Calculated properties

At the ωB97X-D3(BJ) level, gaseous TaF5⁺ (doublet, cation of: tantalum pentafluoride) shows a stockholder (Hirshfeld) charge on Ta of 1.26 e, a minimum Hirshfeld charge on a single F atom of -0.11 e, a Hirshfeld charge of the most positive fluorine atom of 0.18 e, a Ta Hirshfeld spin population of 0.01, a lowest Hirshfeld spin population (Nα − Nβ) on one F atom of 0.00 and a highest Hirshfeld atomic spin density on any F atom of 0.98.
At the HSE06-D3(BJ)//r2SCAN+rVV10 level, the reaction O-Hf(C5H5)(NMe2)2* + HCOOH → O-Hf(C5H5)(NMe2)(O2CH)* + HNMe2 (co-reactant's ligand exchange; following O-H* + HfCp(NMe2)3 → O-Hf(C5H5)(NMe2)2* + HNMe2; the grafted Hf is bonded to one O of the surface) on α-cristobalite SiO2(101) surface with a single-silanol density of 4.9 nm⁻² (slab model with a 1.63 nm² lateral cell) (remark: r2SCAN+rVV10 missed its lab check on barriers) shows a barrier height referenced to the adsorbed state of 0.09 eV, a relative energy of the transition state (zero = separated reactants) of -0.31 eV, a backward barrier from the adsorbed products of 0.99 eV and an overall activation energy, largest rise from any state to a later one, with desorption included of 0.46 eV.
At the PBE0-D3(BJ)//ωB97X-D3(BJ) level, the splitting of a free SiHFCl2 molecule into neutral SiFCl2 and H fragments (remark: not checked against measurements) shows a BDE at 0 K of 3.80 eV.
According to PBEsol ΔSCF on r2SCAN geometries, interstitial N next to interstitial N in wurtzite AlN in P63mc (charge 0, atom: Al with 6 N at 1.86 to 2.31 Å, 1.9 Å from the defect) (remark: such values missed their lab check, which had only other elements) has a binding-energy shift of the Al 2p photoemission peak from its position in the defect-free material of 0.14 eV.
According to r2SCAN on r2SCAN+rVV10 geometries, an N atom (bonded to 3 W of the surface) of reacted NF3 (split into N (on W) and 3 × F (on W)) on adsorbate-free W (110) facet (adsorbed at a surface density of 0.88 × 10¹⁴ per cm²) (remark: other products may be lower) has a ground-state QTAIM charge of N of -1.28 e, a Bader charge of N with the core hole (hole charge included) of -1.18 e and a Bader electrons gained by the adsorbate upon core-hole creation (overestimates the charge transfer) of 0.91.
At the r²SCAN level, a lithium-for-hafnium substitution (LiHf) in baddeleyite-type HfO2 (lowest-energy structure taken separately for each charge) (remark: not checked against measurements) shows a (−1/−3) level relative to the valence band maximum of 0.86 eV, a dε(-1/-3)/dP, referenced to the VBM of 13 meV/GPa and a d[EC − ε(-1/-3)]/dP of -8 meV/GPa.
According to ωB97X-D3(BJ), gaseous Mo(C4H6)(CO)⁻ (doublet, anion of: (butadiene)(carbonyl)molybdenum) (remark: a ground state's spin is unsure) has a zero-point energy correction of 2.573 eV.
At the r2SCAN-D4/SMD//B3LYP-D4 with no outer waters level, the formation of the neutral complex [Cd(SO4)(H2O)5] from [Cd(H2O)7]²⁺ and SO4²⁻ with release of 2 H2O in aqueous solution (ligand, in any protonation state: sulfate) (remark: the same calculation in ωB97M-V/SMD missed its lab check; the method's mean absolute error on like measurements is 8.8 log units) shows a log10 of the association constant at 25 °C of 11.2.
At the transition-state theory on PBEsol with r2SCAN+rVV10's prefactor level, a lone Al adatom on an In-doped Al(111) surface (1/4 of top-layer sites substituted) (remark: not checked against measurements; the added element's arrangement is assumed; the prefactor is assumed, and may be tenfold off) shows an exchange frequency per pathway with a surface atom at 25 °C of 1300 s⁻¹, an exchange frequency per pathway with a surface atom at 100 °C of 94000 s⁻¹, an exchange frequency per pathway with a surface atom at 250 °C of 1.2e+07 s⁻¹ and an exchange frequency per pathway with a surface atom at 400 °C of 1.9e+08 s⁻¹.
According to r2SCAN+rVV10, the reaction H2 → H* + H* (dissociative adsorption) on Ir(111) surface, no adsorbates or surface termination groups (slab model with a 1.02 nm² lateral cell) has a ZPE contribution to the adsorption energy of the precursor state before reaction of 0.03 eV and a difference in zero-point energy between the product and the separated reactants (product minus reactants) of 0.07 eV.
At the r2SCAN ΔSCF on r2SCAN+rVV10 geometries level, an N atom (bonded to C and N, and to Al of the surface) of intact adsorbed 1,2,4-triazole on amorphous Al2O3 with 7.2 OH per nm² (coverage 0.90 per nm²) (remark: not checked against measurements; one small patch, and a learned potential made the glass; the surface is metastable, as it has a lower form) shows a core-level N 1s binding-energy shift (relative to N bonded to C and N in gaseous triazole) of 0.27 eV, an initial-state part of the N 1s shift (relative to N bonded to C and N in gaseous triazole) of 1.36 eV and a final-state (screening) part of the N 1s shift (relative to N bonded to C and N in gaseous triazole) of -1.09 eV.
At the HSE06 on r2SCAN geometries level, the (10-10) inversion domain boundary with the IDB* structure in ZnO in P6_3mc, hexagonal (free-electron density of 10×10²⁰ /cm³) (remark: not checked against measurements; the cell has little or no gap) shows a fault energy per unit area of 156 mJ/m².